Ca₂SbN₃ in C2/c | HSE | Sb-site bond length averaged over the 5 nearest neighbours: 2.114 Å